Calculated properties

freestanding (100)-oriented tetragonal HfO2 (P42/nmc) thin film with a thickness of 8 cation layers, hkl in the 3.6 × 3.6 × 5.2 Å cell setting, 1 NH3/37 Å² adsorbed on each face by r2SCAN+rVV10 (remark: not checked against measurements; it may have no barrier to the lower form; only metastable) -> surface relaxation of the metal-layer spacing d_1,2 compared with the bulk crystal (first layer outermost, mean of both surfaces) -21.1 %, surface relaxation of the metal-layer spacing d_2,3 compared with the bulk crystal (first layer outermost, mean of both surfaces) 16.3 %, surface relaxation of the metal-layer spacing d_3,4 compared with the bulk crystal (first layer outermost, mean of both surfaces) -10.2 %, surface relaxation of the metal-layer spacing d_4,5 compared with the bulk crystal (first layer outermost, mean of both surfaces) 10.4 %
freestanding (111)-oriented monoclinic ZrO2 (P21/c) thin film with a thickness of 5 cation layers, NH3 adsorbed on both faces, 1 per 49 Å² on each by r2SCAN+rVV10 (remark: not checked against measurements) -> surface relaxation of the metal-layer spacing d_1,2 compared with the bulk crystal (first layer outermost, mean of both surfaces) 0.0 %, surface relaxation of the metal-layer spacing d_2,3 compared with the bulk crystal (first layer outermost, mean of both surfaces) 0.3 %